3C-SiC in F-43m, Y on C's site, with the pure elements as reservoirs; rev-vdW-DF2 with HSE06 band edges (remark: not converged with the cell's size; not checked against measurements); ΔH$_f$ (E$_F$ = E$_{VBM}$ + E$_g$/2) 8.62 eV; ground-state defect charge for E$_F$ − E$_V$ = E$_g$/2 2 e
B4C in Cm, interstitial Cu, with the pure elements as reservoirs; rev-vdW-DF2 with HSE06 band edges (remark: a lower state may be missing; not checked against measurements); ΔH$_f$ (E$_F$ = E$_{VBM}$ + E$_g$/2) 3.70 eV; ground-state defect charge for E$_F$ − E$_V$ = E$_g$/2 1 e
ZnTe in F-43m, N on Te's site, with the pure elements as reservoirs; rev-vdW-DF2 with HSE06 band edges (remark: not checked against measurements); ΔH$_f$ (E$_F$ = E$_{VBM}$ + E$_g$/2) 1.23 eV; ground-state defect charge for E$_F$ − E$_V$ = E$_g$/2 -1 e
hafnium zirconate in P$\bar{1}$, Fe interstitial, ordered compound, μ$_i$ set to the pure elements; HSE (remark: a lower state may be missing; a hybrid suits this metal reservoir poorly; not checked against measurements); ΔH$_f$ (E$_F$ = E$_{VBM}$ + E$_g$/2) 1.26 eV; ground-state defect charge for E$_F$ − E$_V$ = E$_g$/2 2 e; formation energy E$_f$ of the defect with charge +4 for a Fermi level at the top of the valence band -6.36 eV; formation energy E$_f$ of the defect with charge +3 for a Fermi level at the top of the valence band -6.07 eV; formation energy E$_f$ of the defect with charge +2 for a Fermi level at the top of the valence band -4.19 eV; formation energy E$_f$ of the defect with charge +1 for a Fermi level at the top of the valence band -0.76 eV
α-germanium monoselenide, C substitutional on Se, μ$_i$ = μ$_i$(pure element) for every species; rev-vdW-DF2 with HSE06 band edges (remark: not checked against measurements); ΔH$_f$ (E$_F$ = E$_{VBM}$ + E$_g$/2) 3.26 eV; ground-state defect charge for E$_F$ − E$_V$ = E$_g$/2 -2 e
In$_3$AlAs$_4$ in P$\bar{4}$3m, Mo interstitial, ordered compound, μ$_i$ set to the pure elements; rev-vdW-DF2 with HSE06 band edges (remark: a lower state may be missing; not checked against measurements); ΔH$_f$ (E$_F$ = E$_{VBM}$ + E$_g$/2) 3.50 eV; ground-state defect charge for E$_F$ − E$_V$ = E$_g$/2 2 e
zinc-blende boron monophosphide, Li interstitial, μ$_i$ = μ$_i$(pure element) for every species; HSE (remark: a lower state may be missing; not checked against measurements); ΔH$_f$ (E$_F$ = E$_{VBM}$ + E$_g$/2) 1.19 eV; ground-state defect charge for E$_F$ − E$_V$ = E$_g$/2 1 e; formation energy E$_f$ of the defect with charge +1 for a Fermi level at the top of the valence band 0.21 eV
β-moly disilicide, Cl interstitial, μ$_i$ = μ$_i$(pure element) for every species; r2SCAN with HSE06 band edges (remark: an unsure finite-size correction; a lower state may be missing; not checked against measurements); ΔH$_f$ (E$_F$ = E$_{VBM}$ + E$_g$/2) 8.99 eV; ground-state defect charge for E$_F$ − E$_V$ = E$_g$/2 1 e
rhombohedral Sb2Te3 in R-3m, interstitial W, with the pure elements as reservoirs; r2SCAN+rVV10 with HSE06 band edges (remark: an unsure finite-size correction; a lower state may be missing; not checked against measurements); ΔH$_f$ (E$_F$ = E$_{VBM}$ + E$_g$/2) 3.07 eV; ground-state defect charge for E$_F$ − E$_V$ = E$_g$/2 2 e
sapphire (aluminium oxide), Zn interstitial, μ$_i$ = μ$_i$(pure element) for every species; rev-vdW-DF2 with HSE06 band edges (remark: a lower state may be missing; not checked against measurements); ΔH$_f$ (E$_F$ = E$_{VBM}$ + E$_g$/2) 5.55 eV; ground-state defect charge for E$_F$ − E$_V$ = E$_g$/2 2 e
YAl$_3$N$_4$ in Cm, La substitutional on Al, ordered compound, not a random alloy, Wyckoff site 2a, 4 × N at d$_{avg}$ = 1.96 Å, Δμ$_i$ = 0 for every element i (relative to the pure element); rev-vdW-DF2 with HSE06 band edges (remark: not converged with the cell's size; not checked against measurements); ΔH$_f$ (E$_F$ = E$_{VBM}$ + E$_g$/2) 0.76 eV; ground-state defect charge for E$_F$ − E$_V$ = E$_g$/2 0.00 e
2H-WSe2 in P63/mmc, interstitial Ag, with the pure elements as reservoirs; HSE (remark: a lower state may be missing; not checked against measurements); ΔH$_f$ (E$_F$ = E$_{VBM}$ + E$_g$/2) 2.18 eV; ground-state defect charge for E$_F$ − E$_V$ = E$_g$/2 1 e; formation energy E$_f$ of the defect with charge +1 for a Fermi level at the top of the valence band 1.43 eV; formation energy E$_f$ of the defect with charge 0 for a Fermi level at the top of the valence band 2.78 eV
cubic yttrium(III) oxide in Ia$\bar{3}$, Ir substitutional on Y, Wyckoff site 8a, coordination number 6 with O ligands, mean distance 2.28 Å, each chemical potential equal to the energy per atom of the pure element; rev-vdW-DF2 with HSE06 band edges (remark: not checked against measurements); ΔH$_f$ (E$_F$ = E$_{VBM}$ + E$_g$/2) 8.97 eV; ground-state defect charge for E$_F$ − E$_V$ = E$_g$/2 0.00 e
α-arsenic(III) selenide, Mo substitutional on As, 4e site, 3 × Se at avg. 2.43 Å, all Δμ = 0 vs. the pure elements; r2SCAN+rVV10 with HSE06 band edges (remark: a lower state may be missing; not checked against measurements); ΔH$_f$ (E$_F$ = E$_{VBM}$ + E$_g$/2) 0.83 eV; ground-state defect charge for E$_F$ − E$_V$ = E$_g$/2 0.00 e
zinc-blende indium(III) arsenide, Ge substitutional on In, μ$_i$ = μ$_i$(pure element) for every species; r2SCAN+rVV10 with HSE06 band edges (remark: not checked against measurements); ΔH$_f$ (E$_F$ = E$_{VBM}$ + E$_g$/2) 0.67 eV; ground-state defect charge for E$_F$ − E$_V$ = E$_g$/2 1 e
alpha-gallia, Al interstitial, μ$_i$ = μ$_i$(pure element) for every species; rev-vdW-DF2 with HSE06 band edges (remark: a lower state may be missing; an unsure finite-size correction; not checked against measurements); ΔH$_f$ (E$_F$ = E$_{VBM}$ + E$_g$/2) -3.17 eV; ground-state defect charge for E$_F$ − E$_V$ = E$_g$/2 3 e
2H-MoSe2 in P63/mmc, Na on Mo's site, with the pure elements as reservoirs; rev-vdW-DF2 with HSE06 band edges (remark: not checked against measurements); ΔH$_f$ (E$_F$ = E$_{VBM}$ + E$_g$/2) 4.35 eV; ground-state defect charge for E$_F$ − E$_V$ = E$_g$/2 -1 e
1T-hafnium disulphide, In substitutional on Hf, μ$_i$ = μ$_i$(pure element) for every species; r2SCAN+rVV10 with HSE06 band edges (remark: not checked against measurements); ΔH$_f$ (E$_F$ = E$_{VBM}$ + E$_g$/2) 4.15 eV; ground-state defect charge for E$_F$ − E$_V$ = E$_g$/2 -1 e
zinc-blende aluminium arsenide, W substitutional on Al, μ$_i$ = μ$_i$(pure element) for every species; r2SCAN with HSE06 band edges (remark: not checked against measurements); ΔH$_f$ (E$_F$ = E$_{VBM}$ + E$_g$/2) 3.82 eV; ground-state defect charge for E$_F$ − E$_V$ = E$_g$/2 1 e
wurtzite BeO in P63mc, interstitial Mo, with the pure elements as reservoirs; HSE (remark: a lower state may be missing; a hybrid suits this metal reservoir poorly; not checked against measurements); ΔH$_f$ (E$_F$ = E$_{VBM}$ + E$_g$/2) 12.39 eV; ground-state defect charge for E$_F$ − E$_V$ = E$_g$/2 1 e; formation energy E$_f$ of the defect with charge +3 for a Fermi level at the top of the valence band -0.69 eV; formation energy E$_f$ of the defect with charge +2 for a Fermi level at the top of the valence band 3.01 eV; formation energy E$_f$ of the defect with charge +1 for a Fermi level at the top of the valence band 7.61 eV; formation energy E$_f$ of the defect with charge 0 for a Fermi level at the top of the valence band 13.72 eV
sellaite (magnesium difluoride), Al interstitial, μ$_i$ = μ$_i$(pure element) for every species; rev-vdW-DF2 with HSE06 band edges (remark: a lower state may be missing; an unsure finite-size correction; not checked against measurements); ΔH$_f$ (E$_F$ = E$_{VBM}$ + E$_g$/2) 0.16 eV; ground-state defect charge for E$_F$ − E$_V$ = E$_g$/2 3 e
IGZO in R3m, Mg substitutional on In, μ$_i$ = μ$_i$(pure element) for every species; rev-vdW-DF2 with HSE06 band edges (remark: not checked against measurements); ΔH$_f$ (E$_F$ = E$_{VBM}$ + E$_g$/2) -0.96 eV; ground-state defect charge for E$_F$ − E$_V$ = E$_g$/2 -1 e
2H-molybdenum(IV) telluride in P6$_3$/mmc, Si interstitial, μ$_i$ = μ$_i$(pure element) for every species; HSE (remark: a lower state may be missing; not checked against measurements); ΔH$_f$ (E$_F$ = E$_{VBM}$ + E$_g$/2) 0.78 eV; ground-state defect charge for E$_F$ − E$_V$ = E$_g$/2 0.00 e; formation energy E$_f$ of the defect with charge 0 for a Fermi level at the top of the valence band 0.78 eV
rutile stannic oxide, Nb substitutional on Sn, μ$_i$ = μ$_i$(pure element) for every species; HSE (remark: a hybrid suits this metal reservoir poorly; not checked against measurements); ΔH$_f$ (E$_F$ = E$_{VBM}$ + E$_g$/2) -4.48 eV; ground-state defect charge for E$_F$ − E$_V$ = E$_g$/2 1 e; formation energy E$_f$ of the defect with charge +1 for a Fermi level at the top of the valence band -5.91 eV
zinc-blende gallium(III) antimonide, Ti substitutional on Ga, μ$_i$ = μ$_i$(pure element) for every species; rev-vdW-DF2 with HSE06 band edges (remark: an unsure finite-size correction; not checked against measurements); ΔH$_f$ (E$_F$ = E$_{VBM}$ + E$_g$/2) 1.21 eV; ground-state defect charge for E$_F$ − E$_V$ = E$_g$/2 0.00 e
cubic strontium titanium oxide in Pm$\bar{3}$m, P substitutional on Ti, μ$_i$ = μ$_i$(pure element) for every species; rev-vdW-DF2 with HSE06 band edges (remark: not checked against measurements); ΔH$_f$ (E$_F$ = E$_{VBM}$ + E$_g$/2) 3.50 eV; ground-state defect charge for E$_F$ − E$_V$ = E$_g$/2 1 e
monoclinic hafnium dioxide in P2$_1$/c, Cd substitutional on Hf, μ$_i$ = μ$_i$(pure element) for every species; rev-vdW-DF2 with HSE06 band edges (remark: not checked against measurements); ΔH$_f$ (E$_F$ = E$_{VBM}$ + E$_g$/2) 7.82 eV; ground-state defect charge for E$_F$ − E$_V$ = E$_g$/2 -2 e
B-tantalum(V) oxide in C2/c, P substitutional on O, site 8f (2 Ta, ⟨d⟩ = 1.92 Å), chemical potentials of the pure elements; rev-vdW-DF2 with HSE06 band edges (remark: a lower state may be missing; an unsure finite-size correction; not checked against measurements); ΔH$_f$ (E$_F$ = E$_{VBM}$ + E$_g$/2) 2.06 eV; ground-state defect charge for E$_F$ − E$_V$ = E$_g$/2 7 e
diamond cubic elemental silicon in Fd$\bar{3}$m, substitutional Ga atom, μ$_i$ = μ$_i$(pure element) for every species; rev-vdW-DF2 with HSE06 band edges (remark: not checked against measurements); ΔH$_f$ (E$_F$ = E$_{VBM}$ + E$_g$/2) 0.56 eV; ground-state defect charge for E$_F$ − E$_V$ = E$_g$/2 -1 e
zinc-blende gallium(III) arsenide in F$\bar{4}$3m, Ni substitutional on Ga, μ$_i$ = μ$_i$(pure element) for every species; rev-vdW-DF2 with HSE06 band edges (remark: not checked against measurements); ΔH$_f$ (E$_F$ = E$_{VBM}$ + E$_g$/2) 1.44 eV; ground-state defect charge for E$_F$ − E$_V$ = E$_g$/2 -1 e
α-germanium, substitutional Ta atom, μ$_i$ = μ$_i$(pure element) for every species; rev-vdW-DF2 with HSE06 band edges (remark: an unsure finite-size correction; not checked against measurements); ΔH$_f$ (E$_F$ = E$_{VBM}$ + E$_g$/2) 3.32 eV; ground-state defect charge for E$_F$ − E$_V$ = E$_g$/2 -1 e
GeSi$_3$ in P$\bar{4}$m2, Na interstitial, ordered compound, μ$_i$ set to the pure elements; rev-vdW-DF2 with HSE06 band edges (remark: a lower state may be missing; not checked against measurements); ΔH$_f$ (E$_F$ = E$_{VBM}$ + E$_g$/2) 1.43 eV; ground-state defect charge for E$_F$ − E$_V$ = E$_g$/2 1 e